{"compound": "Cs₂AgAuCl₆", "space_group": "I4/mmm", "method": "OFR2", "harmonic average of the effective mass of holes over crystal directions [m₀]": 0.512}
{"compound": "NaLiRaSnSe4", "space_group": "I-4", "method": "DFT-HSE06", "harmonic average of the effective mass of holes over crystal directions [m₀]": 1.098, "ΔH_mix relative to Li₂RaSnSe₄ (I-42m) and Na₂RaSnSe₄ (I-42m) [meV atom⁻¹]": -8.662}
{"compound": "Ca₅Bi₂O₂", "space_group": "P4/mmm", "method": "SCAN", "harmonic average of the effective mass of holes over crystal directions [m₀]": 0.194}
{"compound": "MgP₂", "space_group": "Pna2₁", "method": "vdW-DF-cx", "harmonic average of the effective mass of holes over crystal directions [m₀]": 0.784}
{"compound": "BaFeO₆I", "space_group": "P312", "method": "TASK", "remark": "not the ground state; doubtful", "harmonic average of the effective mass of holes over crystal directions [m₀]": 3.920}
{"compound": "Ga₄Al₃InAs₆Sb₂", "space_group": "Cm", "method": "DFT-HSE06", "harmonic average of the effective mass of holes over crystal directions [m₀]": 0.177}
{"compound": "K₂MnGeF₆", "space_group": "R-3", "method": "DFT-PBEsol", "harmonic average of the effective mass of holes over crystal directions [m₀]": 0.783, "largest local magnetic moment (spin contribution) [Bohr magnetons]": 4.293}
{"compound": "Cd₃Hg₂S₃Se₂", "space_group": "C2", "method": "r²SCAN+rVV10", "harmonic average of the effective mass of holes over crystal directions [m₀]": 0.174}
{"compound": "HfSnS₄", "space_group": "P2₁/m", "method": "rev-vdW-DF2", "harmonic average of the effective mass of holes over crystal directions [m₀]": 0.611}
{"compound": "HfPt2S6", "space_group": "R-3", "system": "sheet, 2 layers", "method": "rVV10", "harmonic average of the effective mass of holes over crystal directions [m₀]": 1.079}
{"compound": "RaFAt", "space_group": "P4/nmm", "method": "r²SCAN+rVV10+SOC", "remark": "doubtful", "harmonic average of the effective mass of holes over crystal directions [m₀]": 0.547}
{"compound": "MgBeHg₆S₈", "space_group": "F-43m", "method": "MVS", "harmonic average of the effective mass of holes over crystal directions [m₀]": 0.458}